DFT results

Q: What does B3LYP-D4/C-PCM with no outer waters give for the HCO3⁻ anion in water (singlet, protonated at O; ligand, in any protonation state: carbonate)?
A: The largest harmonic wavenumber is 3760 1/cm.